Formula	Space group	System	Method	Remark	Result
Si:Al (Fd-3m, [Al] = 9.2×10²⁰ cm⁻³, 1.85% of Si sites)	-	periodic array of neutral dopants, at the undoped r2SCAN lattice, no spin-orbit coupling	r²SCAN	the same calculation in HSE06 missed its lab check	calculated band gap change of the undoped host at the same hole concentration in a jellium background 0.019 eV; optical effective mass of the undoped host with the same number of holes in a jellium background 0.373 mₑ; unscreened Drude plasma frequency of the pure host with equivalent jellium-compensated hole doping 1.84 eV
clean NiSi(010) (Pnma setting, b the shortest axis)	-	intact adsorbed SiMeCl3, coverage 0.89 per nm²	r2SCAN on r2SCAN+rVV10 geometries	the thin slab distorts; the surface is metastable, as it has a lower form; at best metastable, as a reacted form is lower	work function after adsorption 4.48 eV
clean ruthenium (0001) surface	-	reaction HfCp(NMe2)3 → C11H22HfN3* + H* (by C-H scission; HfCp(NMe2)3 = (cyclopentadienyl)tris(dimethylamido)hafnium) at a full inhibitor layer of butylamine (bound by BuNH2 → C4H10N* + ½ H2; 2.5 per nm²), less one molecule per cell,, 1.57 nm² cell, gas at 10 Pa	transition-state theory on r2SCAN+rVV10	not checked against measurements; an unconfirmed saddle; with estimated vibrations	Arrhenius activation energy at 250 °C, relative to the adsorbed state 0.71 eV; log10 of the forward prefactor in s⁻¹ at 250 °C, with the adsorbed state as the initial state 13.1; log10 of the first-order rate constant for reaction of the adsorbed species, in s⁻¹, at 250 °C 6.3; log10 of the reverse rate constant in s⁻¹ at 250 °C 6.1; log10 of the reaction probability at 250 °C 0.0
HCOO adsorbed on W(110)	-	-	rev-vdW-DF2	-	nearest-neighbour O_ads–W_surf distance 2.06 Å; nearest-neighbour C_ads–W_surf distance 2.23 Å; O–C bond length in the adsorbate 1.45 Å; C–H bond length in the adsorbate 1.10 Å
RhSi	P213	vacant Si site	RPBE + transition-state theory with r2SCAN vibrations	the same calculation in r2SCAN missed its lab check on diffusion in compounds	log10 D_d (D_d in cm²/s, diffusivity of the defect itself, T = 300 °C) -7.8
Si-O bond breaking by H2O in the water-solvated Si(OH)F2-OSi(OH)3 cluster model of SiO2	-	3 further explicit waters, in pure water, associative path	ωB97M-V/C-PCM//B3LYP-D4	this method missed its lab check	largest free energy barrier at 25 °C measured from the reactants or any preceding minimum 42.8 kJ mol⁻¹; log10 k (Eyring, per bond, k in s⁻¹, 25 °C, pure water) 5.3
a-Ga-Zn-O (Ga:Zn = 5:1) containing an O_i defect	-	at a site where it rests at charge 0 as a peroxide ion, with O bonded to Ga at 2.06 Å, Ga at 2.07 Å, and O bonded to Ga at 1.93 Å, Ga at 2.06 Å	HSE06	a learned potential made the glass; not checked against measurements, and a related check on crystals missed; a single hole may be bound too weakly; one site in one model	effective correlation energy U -1.18 eV
isolated neutral Ne–Ti diatomic system	-	lowest electronic state found, classical scattering by the repulsive part of the potential, by centre-of-mass energy	scalar-relativistic CCSD(T)	not checked against measurements	momentum-transfer cross section at 100 eV 2.56 Å²; momentum-transfer cross section at 300 eV 1.37 Å²; momentum-transfer cross section at 1000 eV 0.656 Å²; momentum-transfer cross section at 3000 eV 0.277 Å²
a-HfO2 slab with 6.7 surface OH per nm²	-	reaction O-H* + HfCp(NMe2)3 → O-Hf(C5H5)(NMe2)2* + HNMe2 (HfCp(NMe2)3 = (cyclopentadienyl)tris(dimethylamido)hafnium) at a full inhibitor layer of benzenethiol (bound by PhSH + OH* → C6H5S* + H2O; 4.2 per nm²), 1.19 nm² cell	ωB97M-V//r2SCAN+rVV10	not checked against measurements; a higher saddle may lie on the way; a surface atom is drawn up, over an unknown barrier; an unconfirmed saddle; one patch of a glass that a learned potential made	apparent barrier (transition state vs. separated reactants) 2.08 eV; E_TS − E_IS, with the adsorbed state as initial state (IS) 3.04 eV; transition-state destabilization by the inhibitor (positive if raised), inhibited minus uninhibited surface at their respective best sites 3.89 eV
Mo	Im-3m	off-center O on Mo's site	PBEsol + defect scattering theory	-	residual resistivity per atomic percent in the dilute limit 8.01 μΩ cm per at.%
amorphous multicomponent oxide with In, Ga and Zn cations in a mole ratio of 1:1:4	-	O atom (of a hydroxyl; neighbours Zn at 1.98 Å (which has 5 O), Zn at 1.99 Å (4 O); H at 0.973 Å; 0.97 Å from the defect) at interstitial H (charge -1; as a hydroxyl; nearest metals Zn at 2.2 Å, Zn at 2.4 Å, Zn at 2.4 Å, Ga at 2.6 Å and In at 2.9 Å)	HSE06 on r2SCAN geometries	such values missed their lab check; a learned potential made the glass; it may ionize in a larger cell; metals trap two of the electrons, and in HSE06 such forms are almost never as stable as charge +1	nuclear quadrupole coupling constant C_Q of ¹⁷O -5.67 MHz; EFG asymmetry parameter η 0.75
η2-CuAl	-	r2SCAN structure, axes b < c < a	r²SCAN	-	resistivity × mean free path (constant MFP, based on direction-averaged conductivity) 12.2 ×10⁻¹⁶ Ω m²
isolated neutral Se–Ba diatomic system	-	lowest electronic state found, head-on collision, by centre-of-mass energy	scalar-relativistic Hartree-Fock	not checked against measurements	internuclear separation at closest approach for E = 1 eV 2.163 Å; internuclear separation at closest approach for E = 3 eV 2.056 Å; internuclear separation at closest approach for E = 10 eV 1.838 Å; internuclear separation at closest approach for E = 30 eV 1.562 Å; internuclear separation at closest approach for E = 100 eV 1.233 Å; internuclear separation at closest approach for E = 300 eV 0.943 Å
reaction Ir(MeCp)(chd)(g) + 6 N2H4(g) → Ir(s) + 12 HCN(g) + 27/2 H2(g)	-	chd: 1,3-cyclohexadiene	ωB97M-V with measured sublimation enthalpies	this method missed its lab check	change in enthalpy on reaction, ΔH, at 298 K 9.86 eV
amorphous SiO2 with an areal OH density of 4.1 groups/nm²	-	reaction O-H* + SiH3(NSi2H6) → O-SiH2(NSi2H6)* + H2 (first ligand exchange), 1.45 nm² cell	transition-state theory on RPBE//r2SCAN+rVV10	r2SCAN+rVV10 missed its lab check on barriers; one patch of a glass that a learned potential made	decadic logarithm of the rate per available site in 1/s, from the gas phase over the barrier, at 1 Torr and 100 °C -21.3; decadic logarithm of the rate per available site in 1/s, from the gas phase over the barrier, at 1 Torr and 200 °C -16.9; decadic logarithm of the rate per available site in 1/s, from the gas phase over the barrier, at 1 Torr and 300 °C -14.1; decadic logarithm of the rate per available site in 1/s, from the gas phase over the barrier, at 1 Torr and 400 °C -12.1
the reaction COH* → OH* + C* on Si-terminated TaSi2(10-12)	-	-	rev-vdW-DF2	this method missed its lab check	intrinsic activation energy of the surface step, from the adsorbed reactant 0.66 eV
Li2AuSb	F-43m	r2SCAN structure	PBEsol	the lattice has imaginary phonons at 295 K in one or more functionals	⟨v_F⟩ 7.48 ×10⁵ m/s
amorphous InGaZnO4 (cooled at 3 K/ps)	-	Ga atom (bonded to 4 O; 3.82 Å from the defect) at an O vacancy (charge +2; the missing O was bonded to 3 In; nearest metals In at 2.3 Å, In at 2.6 Å, In at 2.7 Å, Ga at 2.8 Å and Ga at 3.1 Å)	r²SCAN	such values missed their lab check; a learned potential made the glass; the sign means little, as η is near 1	⁷¹Ga NMR quadrupolar coupling parameter C_Q 14.6 MHz; EFG asymmetry parameter η 0.92
O2 coadsorbed with acac on Rh(111) (acac preadsorbed at 1.9 nm⁻²)	-	1.57 nm² cell, acac: acetylacetonate	rev-vdW-DF2	-	nearest-neighbour O_ads–Rh_surf distance 1.97 Å; r(O–O) within the adsorbate 1.44 Å
ordered InAs0.25P0.75	P-43m	W interstitial, an ordered alloy	r2SCAN+rVV10	this charge state isn't settled	nearest-neighbour W–P distance, charge state +4 2.37 Å; nearest-neighbour W–P distance, charge state +2 2.43 Å; nearest-neighbour W–P distance, charge state +1 2.51 Å
hydrogen transfer from adsorbed Ta(NH3)Cl to the N-terminated ε-TaN(10-11) surface to form adsorbed Ta(NH2)Cl	-	-	optB88-vdW//rev-vdW-DF2	the same calculation in rev-vdW-DF2 missed its lab check	intrinsic activation energy of the surface step, from the adsorbed reactant 0.59 eV
silicon-doped ZrO2 in the polar Pca2_1 phase, Si on 3.12% of cation sites	-	stress-free, one quasi-random Zr31SiO64 cell	LDA	not checked against measurements	mean optical dielectric constant 5.45
isolated Y atom on a suspended pristine GaS monolayer	-	-	RPBE on r2SCAN+rVV10 geometries	the same calculation in r2SCAN+rVV10 missed its lab check	saddle-point energy for permeation relative to the free atom -0.63 eV
the gas-phase dissociation GeMe(OH) → GeMe + OH	-	-	CCSD(T)//ωB97X-D3(BJ)	not checked against measurements	bond dissociation energy at 0 K 4.44 eV